Q: What does HSE06-D3(BJ)//r2SCAN+rVV10 give for the reaction Y* + F* + HCl(g) → YCl* + HF(g) at the added Y atom (originally bonded to 6 F) on YF3(010) plus one YF3 unit (1.66 nm² cell) (remark: not checked against measurements)?
A: The ΔE_uptake of the ligand is -0.03 eV.

Q: What does RPBE//r2SCAN+rVV10 give for the reaction Sn(tfac)* + F* + Htfac(g) → Sn(tfac)2* + HF(g) (tfac = trifluoroacetylacetonate) at a top Sn atom (originally bonded to 6 F) on SnF4(001) (1.65 nm² cell) (remark: not checked against measurements)?
A: The ΔE_uptake of the ligand is 0.41 eV.

Q: What does r2SCAN+rVV10 give for the reaction Sc(CF3COO)* + F* + CF3COOH(g) → Sc(CF3COO)2* + HF(g) at a top Sc atom (originally bonded to 5 F) on fivefold-coordinated site on ScF3(100) (1.62 nm² cell) (remark: not checked against measurements; a state may be metastable; includes a rearrangement of the surface)?
A: The ΔE_uptake of the ligand is -0.19 eV.

Q: What does ωB97M-V//r2SCAN+rVV10 give for the reaction Ba(NMe2)* + F* + Ga(NMe2)3(g) → Ba(NMe2)2* + GaF(NMe2)2(g) at a top Ba atom (originally bonded to 7 F) on BaF2(111) (1.48 nm² cell) (remark: not checked against measurements)?
A: The ΔE_uptake of the ligand is 1.48 eV.

Q: What does ωB97M-V//r2SCAN+rVV10 give for the reaction Pb* + F* + HBr(g) → PbBr* + HF(g) at a top Pb atom (originally bonded to 7 F) on β-phase PbF2(111) (1.35 nm² cell) (remark: not checked against measurements; may include a rearrangement of the surface)?
A: The ΔE_uptake of the ligand is -0.62 eV.

Task: estimate the ωB97M-V//r2SCAN+rVV10 result for the reaction Mg* + F* + HCl(g) → MgCl* + HF(g) at a top Mg atom (originally bonded to 3 O and 3 F) on fluorinated MgO(111), with 13.1 F per nm² (1.22 nm² cell) (remark: not checked against measurements).
Answer: ΔE_uptake of the ligand 0.66 eV

Task: estimate the rev-vdW-DF2//r2SCAN+rVV10 result for the reaction Ga(PMe3)* + PMe3(g) → Ga(PMe3)2* at the added Ga atom (originally bonded to 6 F) on GaF3(01-12) plus one GaF3 unit (2.01 nm² cell) (remark: not checked against measurements; a state may be metastable).
Answer: ΔE_uptake of the ligand -1.42 eV

Task: estimate the r2SCAN+rVV10 result for the reaction Cr* + F* + H(Me2amd)(g) → Cr(Me2amd)* + HF(g) (Me2amd = N,N'-dimethylacetamidinate) at a top Cr atom (originally bonded to 5 F) on fivefold-coordinated site on CrF3(01-12) (1.27 nm² cell) (remark: not checked against measurements).
Answer: ΔE_uptake of the ligand -1.64 eV

Q: What does RPBE//r2SCAN+rVV10 give for the reaction MgI* + F* + HI(g) → MgI2* + HF(g) at a top Mg atom (originally bonded to 5 F) on MgF2(110) (1.58 nm² cell) (remark: not checked against measurements; a state may be metastable)?
A: The ΔE_uptake of the ligand is 1.66 eV.

Q: What does ωB97M-V//r2SCAN+rVV10 give for the reaction AlCl3* + TMEDA(g) → AlCl3(TMEDA)* (TMEDA = tetramethylethylenediamine) at a top Al atom (originally bonded to 3 O) on clean (0001) facet of α-Al2O3 (1.37 nm² cell) (remark: not checked against measurements; a state may be metastable)?
A: The ΔE_uptake of the ligand is 0.08 eV.

Task: estimate the rev-vdW-DF2//r2SCAN+rVV10 result for the reaction Cu(py)* + pyridine(g) → Cu(py)2* (py = pyridine) at a top Cu atom (originally bonded to 3 Br) on CuBr(110) (1.78 nm² cell) (remark: not checked against measurements; the whole slab distorted, so it may not be the real surface).
Answer: ΔE_uptake of the ligand -0.75 eV

Task: estimate the HSE06-D3(BJ)//r2SCAN+rVV10 result for the reaction PdH* + Cl* + H2(g) → PdH2* + HCl(g) at a top Pd atom (originally bonded to 4 Cl) on α-PdCl2(110) (1.55 nm² cell) (remark: not checked against measurements; a state may be metastable).
Answer: ΔE_uptake of the ligand 0.97 eV

Q: What does ωB97M-V//r2SCAN+rVV10 give for the reaction Li* + N2H4(g) → Li(N2H4)* at a top Li atom (originally bonded to 5 F) on LiF(100) (1.18 nm² cell) (remark: not checked against measurements)?
A: The ΔE_uptake of the ligand is -0.52 eV.

Task: estimate the HSE06-D3(BJ)//r2SCAN+rVV10 result for the reaction Ga(OCH3)* + F* + CH3OH(g) → Ga(OCH3)2* + HF(g) at a top Ga atom (originally bonded to 3 N and 3 F) on GaN(0001), with three F for every four top Ga atoms (1.40 nm² cell) (remark: not checked against measurements; the polar slab has an unscreened field).
Answer: ΔE_uptake of the ligand -0.23 eV

Task: estimate the HSE06-D3(BJ)//r2SCAN+rVV10 result for the reaction Hf* + N2H4(g) → Hf(N2H4)* at a top Hf atom (originally bonded to 6 F; already out on the surface, 6.3 Å from its lattice site) on fluorinated (-111) surface of monoclinic HfO2 with 18.3 F atoms per nm² (in a rebuilt form of the surface, 1.31 nm² cell) (remark: not checked against measurements; the surface has many rebuilt forms, and lower ones may exist; the surface is metastable, as it has a lower form).
Answer: ΔE_uptake of the ligand -1.41 eV

Task: estimate the ωB97M-V//r2SCAN+rVV10 result for the reaction CdI* + F* + HI(g) → CdI2* + HF(g) at a top Cd atom (originally bonded to 7 F) on CdF2(111) (1.50 nm² cell) (remark: not checked against measurements; a state may be metastable).
Answer: ΔE_uptake of the ligand -1.05 eV